We ran DFT-HSE06 on a Zn atom (bonded to 4 O at 1.93 to 2.13 Å; 6.9 Å into the amorphous InGaZn4O7 from the interface) in a stack of amorphous HfO2 on amorphous InGaZn4O7 (remark: one small model of the interface) and found that its q_Zn (IAO, ground state) is 1.48 e. When a Zn atom (bonded to 1 H at 1.70 Å and 3 O at 1.94 to 2.12 Å; bonded to the added H; 0.4 Å into the amorphous InGaZn4O7 from the interface) at an O vacancy with added 2 H (charge +2; 1.2 Å into the amorphous Al2O3 from the interface) in a stack of bilayer of a-Al2O3 on top of a-InGaZn4O7 is calculated with DFT-HSE06 (remark: one small model of the interface; includes a wider rearrangement of the stack), the q_Zn (IAO, ground state) is 1.49 e.